With PET-OMat-S (machine-learned potential), we obtain for Ni2CuAl (P4/mmm) a lowest optical phonon at the zone centre (negative if imaginary) of 174.6 cm⁻¹.
With PET-OMat-S (machine-learned potential), we obtain for Mo3Pt12Al (P4/mmm) a lowest optical phonon at the zone centre (negative if imaginary) of 43.59 cm⁻¹.
With MACE-MPA-0 (machine-learned potential), we obtain for ordered Cd0.8Hg0.2O (I4/m) a lowest optical phonon at the zone centre (negative if imaginary) of 74.70 cm⁻¹.
Calculations on Ti4N3 (Cmmm) with PET-MAD-S 1.6 (machine-learned potential) yield a lowest optical phonon at the zone centre (negative if imaginary) of 215.0 cm⁻¹.